DFT results

MgCdZn2O4 in P3m1, -3% uniaxial strain along [1-100]
functional: PBEsol
CBM effective mass: 0.14 m₀

GaIn2As3 in Cmcm, at 6 GPa
functional: PBE
electronic density of states near the Fermi level (within about 0.4 eV): 0.480 states/eV per atom

SnCdSSe, 2D form, strained +1.6% along both in-plane axes
functional: PBEsol
valence band maximum below the vacuum level: 4.57 eV

Bi2NbTe3 in P-3m1
functional: rev-vdW-DF2
remark: doubtful: it relaxed to a cell whose proportions differ from the given one's by over 8%
lowest ω_opt(Γ) (< 0 if imaginary): -150.9 cm-1

lutetium yttrium aluminum oxide LuYAl2O6 in No. 225, constrained to the LaYAl2O6 lattice
functional: PW91
calculated bandgap: 2.96 eV

C2Si3 in R3m
functional: PET-OMat-S (machine-learned potential)
enthalpy of formation: 0.46 eV/atom

magnesium gallium aluminum oxide MgGaAlO4 in No. 74
functional: PET-OMAD-S (machine-learned potential)
average volume per atom: 10.0 Å³/atom

Mg2Sn2S3Se in No. 6
functional: MACE-MPA-0 (machine-learned potential)
bulk modulus B0: 58 GPa

YRu2 intermetallic in No. 194
functional: r2SCAN
average volume per atom: 17.7 Å³/atom

TiNb2N3 in P-3m1
functional: MACE-MPA-0 (machine-learned potential)
average volume per atom: 10.4 Å³/atom

ZnGeN2 (zinc germanium nitride) in No. 166
functional: LDA
CBM effective mass: 0.44 m₀

baddeleyite titanium dioxide
functional: r2SCAN+rVV10
calculated bandgap: 2.68 eV
expt.: TiO2 (phase not stated): band gap 3.0 eV (298 K)

GaAsP2Se6 in No. 4
functional: rev-vdW-DF2
cell parameter a: 6.681 Å
lattice parameter b: 7.450 Å
lattice parameter c: 9.923 Å
crystallographic density Dx: 4.576 g/cm3
average nearest-neighbor distance ⟨dNN⟩: 2.316 Å
interaxial angle β in the conventional cell: 91.36 deg

aluminum indium arsenide AlIn3As4 in No. 215
functional: WC
remark: without LO-TO splitting
highest Γ-point phonon frequency: 328 cm-1

gallium aluminum nitride GaAl2N3 in No. 156, biaxial ε∥ = -2%, (0001) plane
functional: LDA
hole effective mass mh* harmonically averaged over directions: 0.678 m₀

TaNbAsP in No. 44, at p = 5 GPa
functional: PBE
average volume per atom: 16.4 Å³/atom